Within DD-PBE0 on HSE06 geometries, the complex formed by a nitrogen substitutional on oxygen and an indium vacancy in bixbyite In2O3 (charge +1, spin 1/2, on the In site with 6 O at a mean 2.19 Å, about C1 symmetry, nucleus: In with 6 O at 2.12 to 2.30 Å, 3.04 Å from the atom with the most spin) (remark: this charge is never the stable one; the isotropic part lacks core polarization) is found to have a Fermi contact hyperfine parameter a of ¹¹⁵In of 126 MHz and an anisotropic ¹¹⁵In hyperfine interaction constant b (A∥ = a + 2b) of 5.68 MHz.
An oxygen divacancy in ZnGaInO4 (space group P2/m) (Ga and Zn ordered in rows, charge +1, spin 1/2, on the O site with 3 In and 1 Zn at a mean 2.12 Å and the O site with 3 In and 1 Zn at a mean 2.12 Å, about C2h symmetry, nucleus: In with 4 O at 2.17 to 2.26 Å, 3.3 Å from the atom with the most spin, mean of 2 alike) was studied in PBEsol on HSE06 geometries (remark: this charge is never the stable one; the isotropic part lacks core polarization), where its Fermi contact hyperfine parameter a of ¹¹⁵In equals -17.5 MHz and its anisotropic ¹¹⁵In hyperfine interaction constant b (A∥ = a + 2b) equals 19.1 MHz.